Computed values

| formula | space group | case | functional | remark | result |
|---|---|---|---|---|---|
| ScAl3N4 | Pm-3m | - | SevenNet-0 (machine-learned potential) | - | elastic Debye temperature 1010 K |
| AlZnScO₄ | R3m | (112̄0) surface, slab thickness = 6.5 Å | PBEsol | - | surface energy 0.43 J/m² |
| TiMg₄SiO₈ | P3m1 | F replacing O (FO) (site 1 of 4), with 12.5% fluorine | PBEsol | - | calculated widest gap near the Fermi level 4.146 eV; calculated gap between filled and empty levels 0.000 eV |
| NiAs2 | - | (111) film, about 10 Å thick, with Bi for the outermost As | PBE | - | calculated band gap 0.00 eV |
| GaNiTi | P6̄2m | (101̄0) surface, slab thickness = 17.4 Å | PW91 | doubtful: it includes the strain energy of another functional's geometry | surface energy 2.25 J/m² |
| Ti₅TaC₄Si₂ | P3m1 | - | r²SCAN | - | energy of formation -0.92 eV per atom |
| HfSnGe₂ | R3m | (112̄0) surface, slab thickness = 8.7 Å | LDA | doubtful: the cells may differ in a second way, such as a distortion that only some of them made, so their differences needn't come from the stated change | work function 4.63 eV |
| Hf2TiC3 | P-3m1 | (10-10) surface, 11.1 Å film | PBEsol | - | work function 3.64 eV |
| Li16Nb2N8O | R-3 | - | PBE0 | - | calculated widest gap near the Fermi level 5.227 eV; calculated gap between filled and empty levels 5.227 eV |
| TiHf₂Se₆ | C2/m | - | optB88-vdW | - | energy of formation -1.36 eV per atom |
| Pd₂Co₃ | I4/mmm | - | MACE-MPA-0 (machine-learned potential) | without LO-TO splitting | top optical phonon 219 cm⁻¹ |
| SnAg₃In₄Au₂ | Amm2 | - | PET-OMAD-S (machine-learned potential) | - | highest zone-centre vibration of the computed cell 132.0 cm⁻¹ |
| Cu₂SrSb₂ | P4/nmm | (100) surface, slab thickness = 6.8 Å | r²SCAN | - | work function 4.16 eV |
| ordered Sn₀.₇₅Ge₀.₂₅O₂ | Cmmm | In replacing Sn (InSn) (site 2 of 2), sublattice concentration 1/6 | PBEsol | - | lattice constant a 6.667 Å; lattice constant b 6.641 Å; lattice constant c 6.309 Å; mean distance from the doped site to its 6 nearest neighbours 2.141 Å; change in volume per atom 1.334 % |
| ordered MoSe₀.₅Te₁.₅ | P3m1 | P replacing Te (PTe) (site 3 of 3), sublattice concentration 1/12 | rev-vdW-DF2 | - | lattice constant a 3.469 Å; lattice constant c 13.50 Å; mean distance from the doped site to its 3 nearest neighbours 2.398 Å; change in volume per atom -2.533 % |
| Al₁₂Mo | Im3̄ | (001) surface, slab thickness = 3.8 Å | PBE | - | density of states within about 0.2 eV of the Fermi level 0.714 states/eV per atom |